Task: estimate the HSE06 on r2SCAN geometries result for 3C-SiC (F-43m) with Sn on 3.7% of the C sites (1.8×10²¹ cm⁻³) (periodic array of neutral dopants, at the undoped r2SCAN lattice, no spin-orbit coupling) (remark: not checked against measurements; the valence band edge is ill-defined).
Answer: mean energy of the Sn p level in the valence band (above the valence band edge) -0.11 eV, bottom of the Sn p level in the valence band (above the valence band edge) -0.17 eV, top of the Sn p level in the valence band (above the valence band edge) -0.07 eV, filling of the Sn p level in the valence band 100 % and share on Sn of the Sn p level in the valence band 42 %